Formula  Symmetry  Case  Functional  Remark  Result
the reaction CH2CHCHC* → CHCHCHC* + H* on Ru(10-11)  -  -  r2SCAN+rVV10//rev-vdW-DF2  the same calculation in rev-vdW-DF2 missed its lab check  activation barrier from the adsorbed reactant 0.40 eV
H2O2* dissociation to 2 OH* on Cu(111)  -  -  r2SCAN+rVV10//rev-vdW-DF2  not checked against measurements  reaction energy (each species adsorbed separately) -3.82 eV
single Ir adatom at an In-substituted A-type step of Ir(111), with every second edge atom replaced by In  -  -  r2SCAN+rVV10  this method missed its lab check on metal adatoms; the adatom is metastable, as it's lower once it enters or rearranges the surface; the added element's arrangement is assumed  adsorption energy at the step's foot, from the free atom (negative if bound) -6.916 eV
the gas-phase dissociation WOCl4(OMe2) → WOCl3(OMe2) + Cl  -  -  r2SCAN-D4//ωB97X-D3(BJ)  not checked against measurements  bond dissociation energy at 0 K 2.85 eV
one Cr atom on free-standing monolayer 1H-WSe2 with two neighbouring Se vacancies in the upper face  -  -  rev-vdW-DF2 on r2SCAN+rVV10 geometries  the same calculation in r2SCAN+rVV10 missed its lab check  binding energy (at its deepest site, against the free atom, positive if bound) 2.86 eV; energy relative to the free atom (at the transition state for passing through) -0.27 eV; energy relative to an adatom on the pristine sheet (at its deepest site) -1.98 eV; energy relative to an adatom on the pristine sheet (at the transition state for passing through) 0.61 eV
gaseous PdOF  -  name: fluorooxopalladium  ωB97M-V//ωB97X-D3(BJ)  not checked against measurements  vertical ionization energy 11.16 eV; adiabatic ionization energy 11.05 eV; vertical electron affinity 2.90 eV; adiabatic electron affinity 2.98 eV; anion vertical detachment energy 3.06 eV
gas-phase dissociation SiCl2(NEt2)⁺ → SiCl2 + NEt2⁺ (rearranged)  -  -  ωB97M-V//ωB97X-D3(BJ)  not checked against measurements  dissociation energy at 0 K 0.77 eV
an isolated pair of neutral Ba and Tl atoms  -  lowest electronic state found, relative to the separate atoms  scalar-relativistic Hartree-Fock  not checked against measurements  interaction energy (0.9 Å apart) 611.0 eV; interaction energy (1 Å apart) 389.4 eV; interaction energy (1.1 Å apart) 252.7 eV
N-doped 3C-SiC (F-43m) with 3.7% of the C sites substituted (1.8×10²¹ cm⁻³)  -  periodic array of neutral dopants, at the undoped r2SCAN lattice, no spin-orbit coupling  TASK on r2SCAN geometries  not checked against measurements  Fermi level above the conduction band edge (undoped host with as many electrons in rigid bands) 0.761 eV; density of states at the Fermi level (undoped host with as many electrons in rigid bands) 4e+21 per eV per cm³
(0001)-oriented α-Al2O3 with a hydroxylated surface (15.3 bridging OH sites/nm²)  -  cell's unreacted O-H bonds (16, held in place) around the step O-H* + Hf(OMe)4 → O-Hf(OMe)3* + MeOH, 1.4 nm² cell  PBEsol Born charges  not checked against measurements; rough, from few k-points  summed infrared intensity of their stretches (before the step, field normal to the surface) 101 km/mol
O vacancy in amorphous In–Ga–Zn–O with a cation ratio In:Ga:Zn of 1:3:6  -  mean over sites  HISS  a learned potential made the glass; not checked against measurements  lowest single-hop barrier (charge +2, the vacancy moves) 0.81 eV
La2Rh2In  P4/mbm  r2SCAN structure  DFT-HSE06  -  ballistic conductance per area (across the (001) plane) 0.416 ×10¹⁵ S/m²; ballistic conductance per area (across the (100) plane) 0.267 ×10¹⁵ S/m²; ballistic conductance per area (across the (110) plane) 0.261 ×10¹⁵ S/m²; ballistic conductance per area (across the (101) plane) 0.397 ×10¹⁵ S/m²; ballistic conductance per area (across the (111) plane) 0.382 ×10¹⁵ S/m²
gas-phase reaction S(NEt2)2 → S(NHEt)(NEt2) + C2H4  -  -  ωB97M-V//PBE0-D3(BJ)  not checked against measurements  reaction enthalpy at 298 K 78.8 kJ/mol; Gibbs energy of reaction at 298 K and 1 bar 29 kJ/mol; Gibbs energy of reaction at 500 K and 1 bar -6 kJ/mol; Gibbs energy of reaction at 700 K and 1 bar -41 kJ/mol
Hf0.5Zr0.5O2 (polar orthorhombic Pca2₁) doped with Sc on 6.25% of the cation sublattice and charge-balanced by vacancies on 1.56% of O sites  -  (001) film at -1% biaxial strain, one quasi-random Hf15Zr15Sc2O63 cell, uniform polarization reversal with oxygen crossing the cation planes, through Pbcm  HSE06 on r2SCAN+rVV10 geometries  not checked against measurements  switching barrier 173.0 meV per formula unit
4H-SiC (P63mc) with Sb on 1.56% of the C sites (7.6×10²⁰ cm⁻³)  -  periodic array of neutral dopants, site beside 4 Si (hexagonal), at the undoped r2SCAN lattice, site symmetry 3m, no spin-orbit coupling  HSE06 on r2SCAN geometries  this method missed its lab check; another form is close in energy, and other methods may prefer it  optical effective mass along c (undoped host with as many electrons in rigid bands) 0.559 m_e; optical effective mass perpendicular to c (undoped host with as many electrons in rigid bands) 0.364 m_e
the gas-phase dissociative electron attachment e⁻ + InCl2(OMe) → InCl2 + OCH3⁻  -  -  B2GP-PLYP-D3(BJ)//ωB97X-D3(BJ)  not checked against measurements  thermochemical threshold energy at 0 K 1.38 eV
elementary step SiF3N(CH3)2* → SiF2N(CH3)2* + F* over the silicon-terminated (021) facet of C49-phase TiSi2 (axis convention a < c < b)  -  -  rev-vdW-DF2  not checked against measurements  reaction energy (each species adsorbed separately) -0.37 eV
N_O in amorphous Ga-Zn oxide (Ga:Zn = 1:1)  -  at an O site originally bonded to Ga at 1.83 Å, Zn at 1.97 Å, Zn at 2.07 Å, Zn at 2.31 Å  DD-PBE0  a learned potential made the glass; not checked against measurements, and a related check on crystals missed; one site in one model  transition level below conduction band (+1/-1) 1.85 eV; transition level above valence band (+1/-1) 2.27 eV
reaction AlCpCl2* → AlCpCl* + Cl* on Al/Ni-terminated NiAl(110)  -  -  harmonic transition-state theory on RPBE//rev-vdW-DF2  -  log10 of the forward rate constant in s⁻¹ (200 °C) 8.6; log10 of the forward rate constant in s⁻¹ (300 °C) 9.4; log10 of the forward rate constant in s⁻¹ (400 °C) 9.9; log10 of the backward rate constant in s⁻¹ (300 °C, per site at unit coverages) 11.1; log10 of the reaction probability per collision from the gas (300 °C) -5.5
gaseous Al(CH2SiMe3)Cl2  -  name: dichloro(trimethylsilylmethyl)aluminium  ωB97X-D3(BJ)  -  Al-C distance (center to ligand) 1.910 Å; Al-Cl distance (center to ligand) 2.093 Å; smallest C-Al-Cl angle 121 degrees; largest C-Al-Cl angle 122 degrees; Cl-Al-Cl angle 116 degrees
AlN  P63mc  wurtzite structure, in shear on (11-22) along [11-2-3], other stresses relaxed  DFT-r2SCAN  -  true shear stress (at 1.4% shear strain) 1.97 GPa; true shear stress (at 3.5% shear strain) 4.82 GPa; true shear stress (at 7% shear strain) 9.12 GPa; true shear stress (at 10.5% shear strain) 12.4 GPa; true shear stress (at 12.2% shear strain) 13.4 GPa; true shear stress (at 14% shear strain) 13.8 GPa
H-capped (001) face of silicon with 2×1 periodicity  -  band of the scissor of BH2 bonded to Ge and Si (one mode per cell) at the reacting site after the step BH3(g) + H* → BH2* + H2(g) (at a surface Ge atom next to Si), 2.4 nm² cell  rev-vdW-DF2  the product may have lower forms  harmonic wavenumber 1051 cm-1
an O vacancy in amorphous In-Ga-Zn oxide (In:Ga:Zn = 3:1:1)  -  mean over 4 sites with 2 In + 1 Ga around the O site, Fermi level at the conduction band minimum, against ½O2  DFT-HSE06  a learned potential made the glass; not checked against measurements  formation energy (charge +2) 2.37 eV
freestanding (101)-oriented Hf0.5Zr0.5O2 thin film 8 cation layers thick, cut from the ferroelectric orthorhombic Pca2_1 phase  -  polar axis c, Hf and Zr in alternate planes, with 1 × (O²⁻ added on the positive face and O²⁻ taken off on the negative face) per 37 Å² cell  r2SCAN+rVV10  the same calculation in HSE06 missed its lab check; it may have no barrier to the lower form; only metastable; the k-mesh can miss a band edge  ionisation energy (from the bulk band edge, polarization's positive face) 7.54 eV; ionisation energy (from the bulk band edge, polarization's negative face) 5.10 eV